DFT results

RPBE//rev-vdW-DF2 run on reaction AlH(acac)* → Al(acac)* + H* on Al/Ru-terminated RuAl(110), acac: acetylacetonate (remark: the top lies below the separated reactants or products) finished: activation barrier from the adsorbed reactant = 0.08 eV